A freestanding sheet of ScSeCl (#59) (N = 2 layers) was studied in DFT (r2SCAN), where its electron effective mass equals 1.65 m_0.
Ge2Te3 (R-3m) was studied in r2SCAN+rVV10, where its D(E) averaged from about 0.2 eV below to about 0.2 eV above E_F equals 0.531 states/eV per atom.
P_{N} (site 7 of 7) in In3GaAl3N7 (#8) (site fraction 1/21) was studied in hybrid DFT (HSE06), where its calculated widest gap in the density of states around E_F equals 1.585 eV and its calculated HOMO-LUMO energy gap ΔE_HL equals 1.585 eV.
The (100) surface of SrNiAgGe (#129) (film thickness 4.0 Å) was studied in DFT-LDA (remark: doubtful: it includes the strain energy of another functional's geometry), where its E_surf equals 1.15 J m-2.
Within r2SCAN+D3(BJ), CuNb2O6 (P-1) (remark: not the ground state; doubtful) is found to have an electron effective mass of 2.20 m_0.
The (010) surface of Ti3Ir2NiIn2Al (Amm2) (12.6 Å film) was studied in r2SCAN+rVV10, where its work function Φ equals 4.49 eV.
The (10-10) surface of hexagonal Laves phase HfFe2 (film thickness 4.2 Å) was studied in DFT (PBEsol), where its work function Φ equals 3.67 eV.
Within hybrid DFT (HSE06), Ta4Pt4SiGe3 (#6) is found to have a D(E) averaged from about 0.4 eV below to about 0.4 eV above E_F of 0.354 states/eV per atom and a TaPtSi–TaPtGe mixing energy (Pnma endmembers as reference) of -6.506 meV atom⁻¹.